{"compound": "adsorbate-free β-Si3N4(10-10)", "system": "surface Si atom (bonded to 3 N, and to Cl of the adsorbate; 0.4 Å above the adsorbate-free surface's top heavy atom) beside reacted BCl3 (split into BCl2 (on N) and Cl (on Si)), surface coverage 0.76 nm⁻²", "method": "r²SCAN+rVV10", "remark": "other products may be lower", "shortest Si–N bond [Å]": 1.69, "longest Si–N bond [Å]": 1.75, "d(Si–Cl_ads) [Å]": 2.03}